Within v2-sregTM, Au5Ag4Al (P4/mmm) is found to have a N(E) within ~0.2 eV of EF of 0.268 states/eV per atom.
Within LDA, an ultrathin sheet of TaMoSe3Te (#8) (2-layer slab) is found to have a N(E) within ~0.2 eV of EF of 0.323 states/eV per atom.
The (100) surface of Zr3W3N4 (#5) (film thickness 7.8 Å) was studied in HSE12s, where its N(E) within ~0.2 eV of EF equals 0.313 states/eV per atom.
Within LDA, the (100) surface of Ca2AlF8 (#12) (film thickness 13.1 Å) is found to have a N(E) within ~0.2 eV of EF of 0.898 states/eV per atom.